Relaxed structures from a DFT study of the reaction SbH3(g) → SbH2* + H* (dissociative adsorption; SbH2 goes to the In atom and H to the P atom) at the two atoms of one dimer (bare In and bare P) on clean InP(001)-2×4 with mixed dimers

They can include metastable forms, forms that only their symmetry keeps from distorting, and reference structures, such as a clean host or a free molecule. Many lattices were held, and may come from another functional. Learned potentials proposed many of the starting structures, and made any amorphous part.

A slab (27 H, 50 In, 50 P and 1 Sb atoms), relaxed in r2SCAN+rVV10 with the first 56 atoms held:
128
Lattice="16.6476 0 0 0 16.6476 0 0 0 27.5" pbc="T T F"
H 0.994 0 6
H 3.168 0 6
H 7.33 0 6
H 9.317 0 6
H 11.492 0 6
H 15.654 0 6
H 3.168 4.162 6
H 5.155 4.162 6
H 7.33 4.162 6
H 11.492 4.162 6
H 13.479 4.162 6
H 15.654 4.162 6
H 0.994 8.324 6
H 3.168 8.324 6
H 7.33 8.324 6
H 9.317 8.324 6
H 11.492 8.324 6
H 15.654 8.324 6
H 3.168 12.486 6
H 5.155 12.486 6
H 7.33 12.486 6
H 11.492 12.486 6
H 13.479 12.486 6
H 15.654 12.486 6
P 2.081 0 6.929
P 6.243 0 6.929
P 10.405 0 6.929
P 14.567 0 6.929
P 2.081 4.162 6.929
P 6.243 4.162 6.929
P 10.405 4.162 6.929
P 14.567 4.162 6.929
P 2.081 8.324 6.929
P 6.243 8.324 6.929
P 10.405 8.324 6.929
P 14.567 8.324 6.929
P 2.081 12.486 6.929
P 6.243 12.486 6.929
P 10.405 12.486 6.929
P 14.567 12.486 6.929
In 2.081 2.081 8.4
In 6.243 2.081 8.4
In 10.405 2.081 8.4
In 14.567 2.081 8.4
In 2.081 6.243 8.4
In 6.243 6.243 8.4
In 10.405 6.243 8.4
In 14.567 6.243 8.4
In 2.081 10.405 8.4
In 6.243 10.405 8.4
In 10.405 10.405 8.4
In 14.567 10.405 8.4
In 2.081 14.567 8.4
In 6.243 14.567 8.4
In 10.405 14.567 8.4
In 14.567 14.567 8.4
P 4.173 2.069 9.849
P 12.515 2.067 9.845
P 8.343 6.205 9.834
P 4.172 10.396 9.848
P 12.515 10.394 9.846
P 8.343 14.528 9.836
P 0.024 2.113 9.926
P 8.344 2.148 9.87
P 0.024 6.209 9.944
P 4.172 6.25 9.859
P 12.516 6.258 9.859
P 0.024 10.436 9.926
P 8.344 10.476 9.872
P 0.024 14.532 9.945
P 4.174 14.573 9.862
P 12.515 14.58 9.861
In 8.376 8.321 11.246
In 8.378 16.644 11.249
In 4.23 0.007 11.307
In 12.639 0.012 11.309
In 4.211 4.149 11.327
In 12.51 4.15 11.314
In 4.218 8.334 11.302
In 12.643 8.339 11.306
In 4.215 12.472 11.332
In 12.504 12.475 11.321
In 0.055 0.009 11.421
In 8.412 4.207 11.395
In 0.055 8.332 11.423
In 8.412 12.532 11.403
In 0.098 4.149 11.497
In 0.094 12.473 11.498
P 6.309 8.256 12.707
P 10.494 8.265 12.659
P 6.319 16.575 12.725
P 10.492 16.586 12.668
P 6.315 4.208 12.833
P 6.316 12.53 12.848
P 2.185 0.059 12.934
P 14.566 4.103 12.936
P 10.462 4.214 12.873
P 2.183 8.381 12.935
P 14.562 12.423 12.94
P 10.459 12.534 12.889
P 14.629 0.055 12.989
P 2.209 4.113 13.006
P 14.629 8.378 12.988
P 2.207 12.43 13.006
In 13.567 6.247 13.938
In 3.222 14.592 13.947
In 13.575 14.569 13.941
In 3.235 6.272 13.951
In 3.438 2.056 14.13
In 13.353 2.072 14.13
In 3.443 10.374 14.137
In 13.343 10.387 14.136
In 6.474 2.028 14.176
In 10.314 2.008 14.167
In 6.484 10.338 14.176
In 10.3 10.319 14.174
In 6.065 6.274 14.437
In 10.742 6.31 14.424
In 10.756 14.63 14.445
In 6.042 14.588 14.466
In 8.394 15.783 15.489
In 8.395 7.408 15.552
P 8.397 1.68 15.841
P 8.393 9.967 15.848
H 8.907 6.536 17.632
H 6.542 6.522 18.29
Sb 8.03 6.369 19.132
H 8.092 8.069 19.351

A slab (27 H, 50 In, 50 P and 1 Sb atoms), relaxed in r2SCAN+rVV10 with the first 56 atoms held:
128
Lattice="16.6476 0 0 0 16.6476 0 0 0 27.5" pbc="T T F"
H 0.994 0 6
H 3.168 0 6
H 7.33 0 6
H 9.317 0 6
H 11.492 0 6
H 15.654 0 6
H 3.168 4.162 6
H 5.155 4.162 6
H 7.33 4.162 6
H 11.492 4.162 6
H 13.479 4.162 6
H 15.654 4.162 6
H 0.994 8.324 6
H 3.168 8.324 6
H 7.33 8.324 6
H 9.317 8.324 6
H 11.492 8.324 6
H 15.654 8.324 6
H 3.168 12.486 6
H 5.155 12.486 6
H 7.33 12.486 6
H 11.492 12.486 6
H 13.479 12.486 6
H 15.654 12.486 6
P 2.081 0 6.929
P 6.243 0 6.929
P 10.405 0 6.929
P 14.567 0 6.929
P 2.081 4.162 6.929
P 6.243 4.162 6.929
P 10.405 4.162 6.929
P 14.567 4.162 6.929
P 2.081 8.324 6.929
P 6.243 8.324 6.929
P 10.405 8.324 6.929
P 14.567 8.324 6.929
P 2.081 12.486 6.929
P 6.243 12.486 6.929
P 10.405 12.486 6.929
P 14.567 12.486 6.929
In 2.081 2.081 8.4
In 6.243 2.081 8.4
In 10.405 2.081 8.4
In 14.567 2.081 8.4
In 2.081 6.243 8.4
In 6.243 6.243 8.4
In 10.405 6.243 8.4
In 14.567 6.243 8.4
In 2.081 10.405 8.4
In 6.243 10.405 8.4
In 10.405 10.405 8.4
In 14.567 10.405 8.4
In 2.081 14.567 8.4
In 6.243 14.567 8.4
In 10.405 14.567 8.4
In 14.567 14.567 8.4
P 4.173 2.073 9.85
P 12.514 2.07 9.847
P 8.343 6.202 9.834
P 8.343 14.525 9.835
P 0.024 2.119 9.93
P 8.345 2.144 9.869
P 0.025 6.203 9.947
P 4.173 6.248 9.854
P 12.516 6.253 9.853
P 0.023 10.43 9.927
P 4.173 10.39 9.856
P 12.515 10.385 9.855
P 8.345 10.467 9.871
P 0.024 14.536 9.943
P 4.171 14.581 9.857
P 12.518 14.586 9.857
In 8.379 16.641 11.249
In 4.227 0.012 11.307
In 12.64 0.016 11.31
In 4.206 4.155 11.331
In 12.514 4.156 11.32
In 4.234 8.316 11.308
In 8.381 8.316 11.253
In 12.635 8.316 11.314
In 4.218 12.483 11.318
In 12.505 12.483 11.308
In 0.055 0.014 11.421
In 8.412 4.201 11.395
In 0.053 8.325 11.426
In 8.413 12.522 11.392
In 0.094 4.151 11.52
In 0.094 12.472 11.482
P 6.324 8.23 12.716
P 10.488 8.223 12.668
P 6.318 16.578 12.721
P 10.493 16.583 12.667
P 6.314 4.218 12.83
P 6.316 12.549 12.83
P 2.183 0.059 12.934
P 14.552 4.125 12.949
P 10.462 4.222 12.873
P 2.186 8.315 12.935
P 14.57 12.443 12.934
P 10.46 12.548 12.871
P 14.63 0.056 12.989
P 2.219 4.13 13.015
P 14.626 8.316 12.993
P 2.2 12.449 12.997
In 3.329 6.246 14.036
In 13.467 6.223 14.031
In 3.342 10.35 14.045
In 13.439 10.366 14.05
In 3.229 14.604 13.959
In 13.569 14.583 13.955
In 3.437 2.069 14.122
In 13.355 2.083 14.12
In 6.277 10.342 14.122
In 10.498 10.315 14.11
In 6.467 2.036 14.173
In 10.323 2.012 14.163
In 10.749 14.63 14.446
In 6.22 6.275 14.475
In 10.578 6.305 14.479
In 6.048 14.596 14.462
P 8.388 9.721 15.517
In 8.394 15.798 15.492
P 8.398 1.686 15.829
In 8.389 7.072 16.127
H 8.415 10.501 16.699
Sb 8.462 7.101 18.949
H 8.318 5.389 18.974
H 6.751 7.266 19.019

A slab (27 H, 50 In, 50 P and 1 Sb atoms), relaxed in r2SCAN+rVV10 with the first 56 atoms held:
128
Lattice="16.6476 0 0 0 16.6476 0 0 0 27.5" pbc="T T F"
H 0.994 0 6
H 3.168 0 6
H 7.33 0 6
H 9.317 0 6
H 11.492 0 6
H 15.654 0 6
H 3.168 4.162 6
H 5.155 4.162 6
H 7.33 4.162 6
H 11.492 4.162 6
H 13.479 4.162 6
H 15.654 4.162 6
H 0.994 8.324 6
H 3.168 8.324 6
H 7.33 8.324 6
H 9.317 8.324 6
H 11.492 8.324 6
H 15.654 8.324 6
H 3.168 12.486 6
H 5.155 12.486 6
H 7.33 12.486 6
H 11.492 12.486 6
H 13.479 12.486 6
H 15.654 12.486 6
P 2.081 0 6.929
P 6.243 0 6.929
P 10.405 0 6.929
P 14.567 0 6.929
P 2.081 4.162 6.929
P 6.243 4.162 6.929
P 10.405 4.162 6.929
P 14.567 4.162 6.929
P 2.081 8.324 6.929
P 6.243 8.324 6.929
P 10.405 8.324 6.929
P 14.567 8.324 6.929
P 2.081 12.486 6.929
P 6.243 12.486 6.929
P 10.405 12.486 6.929
P 14.567 12.486 6.929
In 2.081 2.081 8.4
In 6.243 2.081 8.4
In 10.405 2.081 8.4
In 14.567 2.081 8.4
In 2.081 6.243 8.4
In 6.243 6.243 8.4
In 10.405 6.243 8.4
In 14.567 6.243 8.4
In 2.081 10.405 8.4
In 6.243 10.405 8.4
In 10.405 10.405 8.4
In 14.567 10.405 8.4
In 2.081 14.567 8.4
In 6.243 14.567 8.4
In 10.405 14.567 8.4
In 14.567 14.567 8.4
P 4.175 2.067 9.847
P 12.515 2.066 9.847
P 8.343 6.203 9.836
P 4.175 10.391 9.848
P 12.514 10.393 9.847
P 8.343 14.527 9.836
P 0.022 2.111 9.925
P 8.344 2.151 9.875
P 0.023 6.208 9.945
P 4.173 6.247 9.86
P 12.516 6.255 9.861
P 0.022 10.438 9.924
P 8.344 10.472 9.875
P 0.024 14.531 9.945
P 4.173 14.57 9.861
P 12.515 14.579 9.861
In 8.378 16.643 11.25
In 4.229 0.006 11.303
In 12.638 0.01 11.31
In 4.215 4.146 11.328
In 12.512 4.148 11.319
In 4.223 8.327 11.303
In 8.372 8.316 11.25
In 12.638 8.337 11.308
In 4.213 12.468 11.328
In 12.504 12.474 11.321
In 0.052 0.008 11.42
In 8.406 4.211 11.405
In 0.049 8.334 11.418
In 8.41 12.531 11.402
In 0.092 4.146 11.495
In 0.092 12.472 11.497
P 6.309 8.244 12.725
P 10.492 8.253 12.665
P 6.316 16.573 12.722
P 10.492 16.574 12.67
P 6.308 4.216 12.849
P 6.312 12.533 12.842
P 2.183 0.055 12.93
P 14.564 4.103 12.946
P 10.462 4.207 12.879
P 2.186 8.385 12.915
P 14.562 12.424 12.941
P 10.458 12.533 12.885
P 14.628 0.055 12.99
P 2.212 4.092 12.986
P 14.625 8.376 12.991
P 2.205 12.427 13.004
In 3.216 14.589 13.943
In 13.573 14.57 13.944
In 13.562 6.247 13.963
In 3.137 6.262 14.031
In 3.437 2.047 14.135
In 13.345 2.067 14.134
In 3.434 10.371 14.136
In 13.345 10.391 14.133
In 6.474 2.024 14.175
In 10.309 1.995 14.167
In 6.474 10.345 14.174
In 10.308 10.318 14.167
In 10.726 6.296 14.448
In 5.977 6.269 14.464
In 6.033 14.588 14.463
In 10.754 14.618 14.454
H 15.898 6.164 15.424
In 8.348 7.434 15.486
In 8.388 15.765 15.488
P 8.394 1.659 15.835
P 8.392 9.978 15.834
Sb 0.815 6.338 16.102
H 0.42 7.731 17.01
H 0.525 5.258 17.398

A slab (27 H, 50 In, 50 P and 1 Sb atoms), relaxed in r2SCAN+rVV10 with the first 56 atoms held:
128
Lattice="16.6476 0 0 0 16.6476 0 0 0 27.5" pbc="T T F"
H 0.994 0 6
H 3.168 0 6
H 7.33 0 6
H 9.317 0 6
H 11.492 0 6
H 15.654 0 6
H 3.168 4.162 6
H 5.155 4.162 6
H 7.33 4.162 6
H 11.492 4.162 6
H 13.479 4.162 6
H 15.654 4.162 6
H 0.994 8.324 6
H 3.168 8.324 6
H 7.33 8.324 6
H 9.317 8.324 6
H 11.492 8.324 6
H 15.654 8.324 6
H 3.168 12.486 6
H 5.155 12.486 6
H 7.33 12.486 6
H 11.492 12.486 6
H 13.479 12.486 6
H 15.654 12.486 6
P 2.081 0 6.929
P 6.243 0 6.929
P 10.405 0 6.929
P 14.567 0 6.929
P 2.081 4.162 6.929
P 6.243 4.162 6.929
P 10.405 4.162 6.929
P 14.567 4.162 6.929
P 2.081 8.324 6.929
P 6.243 8.324 6.929
P 10.405 8.324 6.929
P 14.567 8.324 6.929
P 2.081 12.486 6.929
P 6.243 12.486 6.929
P 10.405 12.486 6.929
P 14.567 12.486 6.929
In 2.081 2.081 8.4
In 6.243 2.081 8.4
In 10.405 2.081 8.4
In 14.567 2.081 8.4
In 2.081 6.243 8.4
In 6.243 6.243 8.4
In 10.405 6.243 8.4
In 14.567 6.243 8.4
In 2.081 10.405 8.4
In 6.243 10.405 8.4
In 10.405 10.405 8.4
In 14.567 10.405 8.4
In 2.081 14.567 8.4
In 6.243 14.567 8.4
In 10.405 14.567 8.4
In 14.567 14.567 8.4
P 4.173 2.069 9.849
P 12.515 2.069 9.847
P 8.343 6.201 9.834
P 4.172 10.398 9.846
P 12.516 10.395 9.845
P 8.342 14.523 9.837
P 0.023 2.114 9.927
P 8.344 2.142 9.87
P 0.023 6.209 9.945
P 4.172 6.251 9.859
P 12.516 6.259 9.86
P 0.023 10.433 9.927
P 8.344 10.471 9.873
P 0.024 14.531 9.946
P 4.174 14.572 9.863
P 12.515 14.58 9.862
In 8.375 8.315 11.25
In 8.378 16.638 11.25
In 4.23 0.007 11.306
In 12.637 0.013 11.309
In 4.211 4.15 11.327
In 12.51 4.153 11.317
In 4.212 8.336 11.3
In 12.648 8.34 11.306
In 4.214 12.47 11.334
In 12.502 12.474 11.321
In 0.051 0.008 11.421
In 8.41 4.2 11.391
In 0.048 8.33 11.429
In 8.408 12.527 11.403
In 0.09 4.151 11.5
In 0.089 12.47 11.497
P 6.303 8.252 12.704
P 10.499 8.26 12.652
P 6.319 16.572 12.725
P 10.491 16.577 12.67
P 6.315 4.208 12.834
P 2.184 0.062 12.932
P 14.558 4.109 12.945
P 10.457 4.206 12.872
P 2.18 8.379 12.936
P 14.558 12.421 12.942
P 6.313 12.527 12.85
P 10.455 12.527 12.888
P 14.625 0.052 12.99
P 2.207 4.115 13.005
P 14.623 8.37 12.997
P 2.203 12.427 13.005
In 3.211 14.592 13.94
In 13.568 14.567 13.94
In 13.541 6.246 13.956
In 3.239 6.272 13.952
In 3.438 2.061 14.132
In 13.348 2.07 14.127
In 3.442 10.371 14.139
In 13.34 10.384 14.136
In 6.473 2.025 14.175
In 10.313 1.999 14.168
In 6.488 10.33 14.173
In 10.297 10.309 14.169
In 6.071 6.277 14.434
In 10.702 6.309 14.412
In 10.75 14.618 14.449
In 6.026 14.587 14.465
In 8.384 15.768 15.487
In 8.386 7.387 15.607
P 8.394 1.667 15.837
P 8.394 9.958 15.847
Sb 8.437 6.655 18.555
H 8.435 5.008 18.992
H 9.725 7.083 19.59
H 7.217 7.105 19.661

A slab (27 H, 50 In, 50 P and 1 Sb atoms), relaxed in r2SCAN+rVV10 with the first 56 atoms held:
128
Lattice="16.6476 0 0 0 16.6476 0 0 0 27.5" pbc="T T F"
H 0.994 0 6
H 3.168 0 6
H 7.33 0 6
H 9.317 0 6
H 11.492 0 6
H 15.654 0 6
H 3.168 4.162 6
H 5.155 4.162 6
H 7.33 4.162 6
H 11.492 4.162 6
H 13.479 4.162 6
H 15.654 4.162 6
H 0.994 8.324 6
H 3.168 8.324 6
H 7.33 8.324 6
H 9.317 8.324 6
H 11.492 8.324 6
H 15.654 8.324 6
H 3.168 12.486 6
H 5.155 12.486 6
H 7.33 12.486 6
H 11.492 12.486 6
H 13.479 12.486 6
H 15.654 12.486 6
P 2.081 0 6.929
P 6.243 0 6.929
P 10.405 0 6.929
P 14.567 0 6.929
P 2.081 4.162 6.929
P 6.243 4.162 6.929
P 10.405 4.162 6.929
P 14.567 4.162 6.929
P 2.081 8.324 6.929
P 6.243 8.324 6.929
P 10.405 8.324 6.929
P 14.567 8.324 6.929
P 2.081 12.486 6.929
P 6.243 12.486 6.929
P 10.405 12.486 6.929
P 14.567 12.486 6.929
In 2.081 2.081 8.4
In 6.243 2.081 8.4
In 10.405 2.081 8.4
In 14.567 2.081 8.4
In 2.081 6.243 8.4
In 6.243 6.243 8.4
In 10.405 6.243 8.4
In 14.567 6.243 8.4
In 2.081 10.405 8.4
In 6.243 10.405 8.4
In 10.405 10.405 8.4
In 14.567 10.405 8.4
In 2.081 14.567 8.4
In 6.243 14.567 8.4
In 10.405 14.567 8.4
In 14.567 14.567 8.4
P 12.514 2.068 9.848
P 8.342 6.198 9.835
P 4.171 10.395 9.844
P 12.516 10.391 9.842
P 8.342 14.529 9.836
P 0.023 2.113 9.927
P 4.174 2.071 9.851
P 8.344 2.146 9.873
P 0.024 6.207 9.946
P 4.174 6.247 9.863
P 12.515 6.252 9.862
P 0.023 10.434 9.925
P 8.344 10.477 9.868
P 0.024 14.531 9.946
P 4.174 14.573 9.862
P 12.516 14.581 9.861
In 8.372 8.321 11.234
In 4.231 0.008 11.306
In 12.64 0.012 11.311
In 4.217 4.147 11.337
In 12.504 4.147 11.325
In 4.214 8.335 11.3
In 12.645 8.336 11.303
In 4.211 12.469 11.328
In 12.511 12.472 11.314
In 8.38 16.642 11.252
In 0.052 0.008 11.421
In 8.408 4.201 11.401
In 0.049 8.331 11.423
In 8.411 12.532 11.399
In 0.091 4.148 11.503
In 0.094 12.469 11.495
P 10.491 8.266 12.643
P 6.309 8.263 12.7
P 6.319 16.572 12.726
P 10.494 16.57 12.671
P 6.312 12.529 12.835
P 2.183 0.061 12.933
P 14.559 4.104 12.947
P 6.319 4.209 12.855
P 10.453 4.2 12.887
P 2.178 8.385 12.934
P 14.565 12.42 12.938
P 10.464 12.527 12.872
P 14.628 0.056 12.992
P 2.207 4.108 13.011
P 14.625 8.372 12.991
P 2.205 12.425 13.004
In 3.219 6.273 13.947
In 3.209 14.589 13.938
In 13.581 14.567 13.939
In 13.553 6.246 13.951
In 3.438 2.053 14.14
In 13.351 2.069 14.143
In 3.445 10.373 14.142
In 13.346 10.384 14.128
In 6.47 2.017 14.188
In 10.317 1.986 14.174
In 6.487 10.345 14.172
In 10.315 10.318 14.164
In 6.04 6.292 14.444
In 10.721 6.316 14.413
In 10.767 14.602 14.441
In 6.02 14.577 14.456
In 8.376 7.466 15.511
In 8.391 15.703 15.476
P 8.398 1.593 15.832
P 8.403 10.013 15.848
H 8.082 4.644 16.574
Sb 9.425 4.595 17.633
H 9.149 6.271 18.027
H 8.421 4.079 18.937
